DFT results

According to r2SCAN, the (1-11) SrZnFe(PO<sub>4</sub>)<sub>2</sub> surface in #2 has a surface energy of 0.5 J/m2.